Crystal & Symmetry & System & Method & Remark & Result \\
\hline
MgCdSi$_{2}$P$_{4}$ & I$\bar{4}$ & - & PBEsol, with HSE06's band energies & - & acoustic-phonon share of the inverse hole mobility 1/μ$_{h}$ (nearest 5%) 10 %; momentum scattering time of holes 59 fs; μ$_{p}$ ∥ c (uniaxial crystal) 230 cm²/(V s); hole mobility along the highest-mobility axis (full matrix elements) 230 cm²/(V s); magnitude of the Seebeck coefficient at a hole concentration of 10¹⁸ cm⁻³ in that model 380 μV K⁻¹; hole density-of-states effective mass (HSE06 bands) 0.57 m0 \\
ScMo & P4/nmm & - & r²SCAN & - & formation enthalpy 0.0 eV/atom \\
As$_{2}$Te$_{2}$Se & R$\bar{3}$m & temperature: 900, carriers: electrons, doping: 19 & phonons at Γ and the response to a field (r2SCAN+D4) & - & static dielectric constant used in AMSET 223.7; ħω_po 22 meV \\
(010)-oriented Cu$_{2}$GeTe$_{2}$Se surface & Cmc2$_{1}$ & - & r2SCAN+rVV10 & - & E$_{surf}$ 0.4 J/m2 \\
NbCoB$_{2}$ & Pnma & - & r²SCAN & - & incompressibility 277 GPa \\
CuMg$_{2}$InS$_{4}$ & Pmn2$_{1}$ & - & DD-r2SCANH with spin-orbit coupling & - & E$_{g}$^dir − E$_{g}$ (DD-r2SCANH) 0.00 eV \\
(010)-oriented PrSn$_{2}$ surface & Cmmm & - & r²SCAN & - & E$_{surf}$ 0.5 J/m2 \\
Na2InAlTe4 & I-4 & - & HSEsol & - & theoretical min. direct gap 2.57 eV; ρ$_{calc}$ 4.12 g/cm³ \\
AgZn$_{2}$InTe$_{4}$ & I$\bar{4}$2m & - & a photodiode's simulation (drift-diffusion, with HSE06's gap and carriers and r2SCAN's spectrum) & - & photodiode cut-off frequency 10.17 GHz; bandwidth × quantum efficiency 5.77 GHz; photocurrent density at saturation 1657.3 A/cm²; quantum efficiency η at λ = 980 nm 57 % \\
Pt$_{2}$Te$_{2}$Se & R$\bar{3}$m & - & Boltzmann equation in the hybrid HSE06+D3 & relaxed again to a c axis 12% shorter than its try's & relative coherence contribution to the lattice thermal conductivity at 300 K (BTE, HSE06) 1.84 %; mean relative phonon linewidth at 300 K (BTE, HSE06) 0.46 % \\
SiTeS & P2$_{1}$/c & - & r²SCAN & - & formation enthalpy -0.4 eV/atom \\
Tm6RuO12 & R-3 & - & r²SCAN & - & cell volume per atom 13 Å^3/atom \\
Ti$_{3}$VC$_{4}$ & Cmmm & - & r²SCAN & - & 300 K resistivity of 8-nm-wide square nanowires calculated with the r²SCAN functional 28.2 μΩ·cm \\
SbTeSe3 & P-1 & - & r2SCAN+rVV10 & - & theoretical min. direct gap 0.46 eV; bandgap calculated with spin–orbit coupling (SOC) 0.23 eV \\
Cd$_{3}$Te$_{2}$Se & Cc & temperature: 300 & r2SCAN+rVV10 & - & lattice thermal conductivity along the most conductive direction at 300 K (BTE, r2SCAN) 3.64 W/(m K); mean κ$_{lat}$ at 300 K with no phonon–isotope scattering (r2SCAN phonon BTE) 3.42 W/(m K); relative weight of four-phonon processes in the scattering of heat-conducting phonons at 300 K (r2SCAN Boltzmann transport) 29.3 %; phonon mean free path at which the normalized cumulative κ$_{L}$ reaches 0.5 (BTE with r2SCAN, T = 300 K) 171.7 nm; r2SCAN phonon thermal conductivity in the a direction at 300 K from Boltzmann transport theory 3.60 W/(m K); component of the lattice thermal conductivity tensor along b at 300 K (DFT-r2SCAN, BTE) 3.05 W/(m K) \\
LiNiO2 & C2/m & - & r²SCAN & - & luminous transmittance in daylight (10 nm film) 60 %; negative of the ratio of the real to the imaginary part of the permittivity at 633 nm 0.00; reflectance (633 nm) 26 %; reflectance difference between polarizations at 633 nm 13 points; mean imaginary relative permittivity ε″ due to interband transitions in the 800–2500 nm range 3.1; average 700–1350 nm optical absorption per particle volume for a small spherical nanoparticle in water 3.4 μm² per μm³ \\